Computed values

PET-OMat-S (machine-learned potential) predicts that a neutral hydrogen interstitial in TaNb3 intermetallic in Fm-3m, No. 225 (supercell of 32 atoms, under tantalum-rich conditions) has a defect formation energy of -0.35 eV.
DFT (LDA) predicts that a neutral vacant tin site in tin germanide (SnGe5) in P3m1, No. 156 (supercell of 24 atoms, under germanium-rich conditions) (remark: doubtful: it includes the strain energy of another functional's geometry) has a defect formation energy of 2.53 eV.
DFT-PBE gives a neutral Al-on-Ti antisite in Ti2AlN in P63/mmc (32-atom cell, from the pure elements) (remark: doubtful: it includes the strain energy of another functional's geometry) a defect formation energy of 1.95 eV.
DFT-r2SCAN gives a neutral vacant tellurium site (site 3 of 6) in a sheet of Mo4 S1 Se1 Te6 (relative to the pure elements, supercell of 24 atoms) (remark: doubtful: it includes the strain energy of another functional's geometry) a defect formation energy of 1.36 eV.
DFT-PBEsol gives a neutral vacant hafnium site (site 1 of 2) in Ge1 Hf2 O8 Si1 in I-4m2, No. 119 (relative to the pure elements, supercell of 36 atoms) (remark: doubtful: the cell, or its vacuum, may be too small for this result) a defect formation energy of 18.67 eV.
DFT-PBEsol predicts that a neutral vacant nitrogen site (site 1 of 2) in β-silicon nitride (supercell of 28 atoms, under nitrogen-rich conditions) has a defect formation energy of 5.48 eV.
DFT-PBE predicts that a neutral germanium-on-silicon antisite in Co3 Ge1 Si2 Ti3 in P31m, No. 157 (relative to the pure elements, supercell of 27 atoms) has a defect formation energy of 0.55 eV.
PBE+D3(BJ) predicts that a neutral oxygen interstitial in α-germanium nitride (supercell of 28 atoms, under nitrogen-rich conditions) (remark: doubtful: it includes the strain energy of another functional's geometry) has a defect formation energy of 1.20 eV.
DFT-PBE gives a neutral As-on-Ga antisite (site 1 of 2) in Ga3AlAs4 in Amm2 (32-atom cell, from the pure elements) a defect formation energy of 1.91 eV.
PET-OMat-S (machine-learned potential) gives a neutral vacant nitrogen site (next to 6 Ti) in zirconium titanium nitride (ZrTiN2) in R-3m, No. 166 (relative to the pure elements, supercell of 32 atoms) a defect formation energy of 2.59 eV.
MACE-MPA-0 (machine-learned potential) predicts that a neutral vacant carbon site (site 2 of 2) in C3 N1 Zr4 in R-3m, No. 166 (relative to the pure elements, supercell of 32 atoms) has a defect formation energy of 1.21 eV.
AM05 predicts that neutral interstitial aluminum in Al2O3 (aluminum oxide) in R3m, No. 160 (supercell of 35 atoms, under aluminum-rich conditions) (remark: doubtful: it includes the strain energy of another functional's geometry) has a defect formation energy of 5.67 eV.
DFT (LDA) predicts that a neutral silicon-on-antimony antisite in La3 Sb1 Si3 in P-6m2, No. 187 (relative to the pure elements, supercell of 28 atoms) has a defect formation energy of -0.05 eV.
PBE+D3(BJ) predicts that a neutral Te vacancy (site 1 of 3) in Ga2TeSe in Cm (36-atom cell, from the pure elements) has a defect formation energy of 2.09 eV.
MACE-MPA-0 (machine-learned potential) predicts that a neutral hydrogen interstitial in wurtzite cadmium selenide in P6_3mc, No. 186 (supercell of 36 atoms, under selenium-rich conditions) has a defect formation energy of 1.14 eV.
DFT-PBEsol gives a neutral Ba vacancy in Ba2LaCu3O6 in P4/mmm (24-atom cell, from the pure elements) a defect formation energy of 6.97 eV.
DFT-r2SCAN gives a neutral vacant oxygen site (site 2 of 8) in zinc indium aluminum oxide (Zn2InAl3O8) in Cm, No. 8 (relative to the pure elements, supercell of 28 atoms) (remark: doubtful: it includes the strain energy of another functional's geometry) a defect formation energy of 5.40 eV.
vdW-DF-C09 gives a neutral vacant barium site in orthorhombic perovskite barium zirconium sulfide (relative to the pure elements, supercell of 40 atoms) (remark: doubtful: it includes the strain energy of another functional's geometry) a defect formation energy of 7.56 eV.
DFT-r2SCAN gives a neutral vacant silicon site in Ge1 O8 Si2 Sn1 in Cmmm, No. 65 (relative to the pure elements, supercell of 24 atoms) (remark: doubtful: it includes the strain energy of another functional's geometry) a defect formation energy of 13.94 eV.
PBE+D3 predicts that a neutral antimony-on-selenium antisite (6-fold site) in Sb2 Se2 Te1 in R3m, No. 160 (in-plane strain: +3% biaxial, plane: (0001), cell size: 35 atoms, μi = μi(pure element)) has a defect formation energy of 1.27 eV.
PET-OMat-S (machine-learned potential) predicts that a neutral iron-on-nickel antisite (next to 4 Co, 4 Fe and 4 Ni) in FeCo4Ni3 intermetallic in P-4m2, No. 115 (relative to the pure elements, supercell of 32 atoms) has a defect formation energy of 0.18 eV.
DFT-PBE gives a neutral vacant oxygen site (site 2 of 2) in scandium ruthenium iron oxide (ScRuFe2O6) in R3, No. 146 (relative to the pure elements, supercell of 40 atoms) (remark: doubtful) a defect formation energy of 3.80 eV.
MACE-MPA-0 (machine-learned potential) predicts that a neutral vacant iron site in barium hafnium iron silicide (BaHfFe2Si2) in P4mm, No. 99 (relative to the pure elements, supercell of 24 atoms) has a defect formation energy of 1.23 eV.
rev-vdW-DF2 predicts that a neutral Si vacancy (site 1 of 3) in Ge3Si3N8 in Pm (28-atom cell, from the pure elements) (remark: doubtful: it includes the strain energy of another functional's geometry) has a defect formation energy of 11.49 eV.
PET-OMAD-S (machine-learned potential) predicts that a neutral vacant tungsten site in W2Mo intermetallic in P-3m1, No. 164 (supercell of 27 atoms, under molybdenum-rich conditions) has a defect formation energy of 3.36 eV.
DFT (LDA) predicts that a neutral selenium-on-germanium antisite (next to 6 Te) in Ge2 Se1 Sn1 Te2 in P3m1, No. 156 (relative to the pure elements, supercell of 24 atoms) (remark: doubtful) has a defect formation energy of 1.18 eV.
rSCAN predicts that a neutral aluminum-on-indium antisite in indium aluminum nitride (InAl3N4) in Pm, No. 6 (relative to the pure elements, supercell of 32 atoms) (remark: doubtful: it includes the strain energy of another functional's geometry) has a defect formation energy of -3.27 eV.
PET-OMat-S (machine-learned potential) predicts that a neutral vacant aluminum site in gallium aluminum nitride (Ga2AlN3) in Imm2, No. 44 (relative to the pure elements, supercell of 30 atoms) has a defect formation energy of 9.19 eV.
WC predicts that neutral interstitial lithium in Li (lithium metal) in Im-3m, No. 229 (relative to the pure elements, supercell of 32 atoms) (remark: doubtful: it includes the strain energy of another functional's geometry) has a defect formation energy of 0.65 eV.
MACE-MPA-0 (machine-learned potential) predicts that a neutral vacant oxygen site (site 3 of 6) in hafnium zirconium oxide (Hf3ZrO8) in Pmm2, No. 25 (relative to the pure elements, supercell of 24 atoms) has a defect formation energy of 5.80 eV.
PBE+D3 gives a neutral vacant tin site in O4 Si1 Sn1 in Pc, No. 7 (relative to the pure elements, supercell of 24 atoms) a defect formation energy of 8.63 eV.
PBE+D3(BJ) gives a neutral selenium-on-tungsten antisite in tungsten molybdenum selenide (WMoSe4) in P-6m2, No. 187 (relative to the pure elements, supercell of 24 atoms) a defect formation energy of 4.83 eV.